- AlN (aluminum nitride), complex of a S atom occupying a N lattice site and a Si atom occupying an Al lattice site, charge +1, spin 1/2, about Cs symmetry, nucleus: N with 1 Si at 1.77 Å and 3 Al at 1.91 to 1.94 Å, 1.77 Å from the atom with the most spin, mean of 2 alike: HSE06 smallest-magnitude principal value of the ¹⁴N hyperfine tensor 32.7 MHz, ¹⁴N principal hyperfine coupling constant (middle by magnitude) 33.0 MHz, largest-magnitude principal value of the ¹⁴N hyperfine tensor 42.6 MHz, core-polarization contribution to the ¹⁴N isotropic hyperfine coupling constant -2.42 MHz
- GaN (gallium nitride), complex of a B atom occupying a Ga lattice site and a Mg atom occupying a Ga lattice site, charge 0, spin 1/2, about C1 symmetry, nucleus: N with 4 Ga at 1.94 to 1.96 Å, 2.97 Å from the atom with the most spin: HSE06 smallest-magnitude principal value of the ¹⁴N hyperfine tensor 1.92 MHz, ¹⁴N principal hyperfine coupling constant (middle by magnitude) 1.92 MHz, largest-magnitude principal value of the ¹⁴N hyperfine tensor 9.28 MHz, core-polarization contribution to the ¹⁴N isotropic hyperfine coupling constant -2.37 MHz